Simulation summary

* rearranged amorphous SiO2 with OH, recoil ejection of Si from the surface, kick along the outward normal to the Si atom and not to its ligands, which has 4 Si-O bonds to the surface or its ligands and lies 2.57 Å below the highest atom, 1.45 nm² cell at 0 K, one trajectory after a recoil of 29.8 eV: r2SCAN molecular dynamics (remark: a learned potential made the glass) PE gain (t = 5.92 fs) 6.05 eV, PE gain (t = 12.6 fs) 9.16 eV, PE gain (t = 19.4 fs) 14.49 eV, PE gain (t = 27.54 fs) 18.11 eV, PE gain (t = 35.98 fs) 19.78 eV, PE gain (t = 45.77 fs) 20.94 eV